Calculated properties

- substrate-free Hf0.5Zr0.5O2 film 8 cation layers thick, cut parallel to the (011) plane of the monoclinic P21/c crystal, cations ordered in alternating Hf and Zr planes, 3 HCl per surface, in-plane cell area 38 Å²: r²SCAN+rVV10 (remark: not checked against measurements) surface stress along the cell's 5.11 Å edge (positive if tensile) -2.41 N/m, surface stress perpendicular to the cell's 5.11 Å edge (positive if tensile) -0.36 N/m, magnitude of the shear surface stress along the cell's 5.11 Å edge 0.82 N/m